First-principles data

Compound	Space group	Method	Remark	Energy of formation [eV per atom]	expt.
TaNbO4	Cmmm	LAK	doubtful: it includes the strain energy of another functional's geometry	-2.8	-
clinoenstatite (MgSiO3)	P21/c	PBE+D3(BJ)	doubtful: it includes the strain energy of another functional's geometry	-2.8	formation enthalpy = -1545 kJ/mol, or -3.2026 eV/atom (clinoenstatite, 298.15 K)
Ge2O5Y2	P-3m1	LDA	doubtful: it includes the strain energy of another functional's geometry	-2.4	-
NbPRe	Pnma	LAK	doubtful: it includes the strain energy of another functional's geometry	-0.6	-
Te8WZr	P422	r2SCAN	doubtful: it includes the strain energy of another functional's geometry	-0.3	-
CdO6Pr2Ti	Fm-3m	r2SCAN	doubtful: it includes the strain energy of another functional's geometry	-2.8	-
GeSiSn2	Pmm2	PW91	doubtful: it includes the strain energy of another functional's geometry	0.1	-
Pb2SSe	P4/mmm	rSCAN	doubtful: it includes the strain energy of another functional's geometry	-0.7	-
PbZn2	P63/mmc	TPSS	doubtful: it includes the strain energy of another functional's geometry	0.1	-
Gd2Ge2Pt3	Pbam	PBE+U	-	-1.0	-
Zr2CrN	P63/mmc	PBEsol	-	-0.7	-
MnO6WY	C2/c	PBE+U	-	-2.7	-
Ba2HfN4Zr	P4mm	PBE	doubtful: it includes the strain energy of another functional's geometry	-1.4	-
N2ScY	Imma	PET-OMat-S (machine-learned potential)	-	-1.8	-
Ba2Ge2O5S	Pmm2	MACE-MPA-0 (machine-learned potential)	-	-1.9	-
As2Ba2O5	P2_1/c	PBE	-	-2.1	-
GeN8Si5	Pm	vdW-DF-C09	doubtful: it includes the strain energy of another functional's geometry	-1.2	-
Ni3Co3Al2	P-6m2	vdW-DF2	-	-0.3	-
Al2N7Sc5	C2/m	PBE	doubtful: it includes the strain energy of another functional's geometry	-1.8	-
AsS6TaV2	Cm	PBE+D3(BJ)	-	-0.8	-
LuMgO4Y	I4mm	MS2	doubtful: it includes the strain energy of another functional's geometry	-3.1	-
WMoO6	Pmm2	LDA	doubtful: it includes the strain energy of another functional's geometry	-2.3	-
N3NbTaTi	Amm2	PBEsol	-	-1.4	-
S4WZr	P-6m2	LDA	-	-1.4	-
ClNaSiSr2	P4mm	PET-MAD-S 1.6 (machine-learned potential)	-	-0.9	-
Fe5Li5O12V2	C2	PBE+U	-	-2.0	-
Re2S2SeTe	P3m1	rVV10	-	-0.1	-
Ge2SiTi3	P6_3/mmc	PBEsol	-	-0.5	-
DyMnSi	Pnma	PBE	-	-0.5	-
HfNi4Sn	F-43m	PBEsol	-	-0.4	-
NaLiBi2O6	R3	MACE-MPA-0 (machine-learned potential)	-	-1.3	-
Fe2Co3Ni3	P4mm	PBE	-	0.0	-